Simulation summary

crystal, symmetry, system, theory, net spin moment [μB per atom]
Pu1 Zn2, Fd-3m, -, PBEsol+SOC, 1.64
CoTi2Se4, C2/m, -, r2SCAN meta-GGA, 0.16
Co1 Ni5 Pd1, R3m, -, vdW-DF-C09, 0.72
Fe5 Ni1 Pd3 Pt1, P4mm, "(110) surface plane, slab thickness = 7.5 Å", HSE06 hybrid DFT, 1.86